Simulation summary

| Formula | Symmetry | System | Functional | Result |
|---|---|---|---|---|
| Zn₃TlPAs₂ | P-6m2, No. 187 | - | PET-OMAD-S (machine-learned potential) | lowest optical phonon at the zone centre (negative if imaginary) -52.96 cm⁻¹ |
| W-Fe compound WFe | Cmmm, No. 65 | (001) plane strained biaxially by -3.6%, remaining dimensions unchanged | r²SCAN | density of states within about 0.4 eV of the Fermi level 0.610 states/eV per atom; largest spin moment on one atom 2.258 μB |
| Mg-Pd-Zn compound Mg₂PdZn | P4/mmm, No. 123 | - | PET-OMat-S (machine-learned potential) | volume 17.0 Å³ per atom |
| FeI2 | P-3m1 | - | LDA | net magnetic moment 1.33 μB per atom |